* zinc-blende BN, C–vacancy complex (CN–VB), defect charge -2, point group C3v: RPBE at r2SCAN's lattice mean separation of the defect's carbon atom from 3 neighbouring boron atoms 1.554 Å